First-principles data

Compound  Space group  Method  Bulk modulus B [GPa]  observed
Nb1 Sb2 Si2 Zr1  P4mm  PET-OMAD-S (machine-learned potential)  122  -
beta-FeSi2  -  DFT-PBEsol  195  bulk modulus 243.5 GPa
Ag2 Ba1  P6/mmm  DFT-PBEsol  39  -
Al1 N2 V3  P6_3/mmc  DFT-r2SCAN  224  -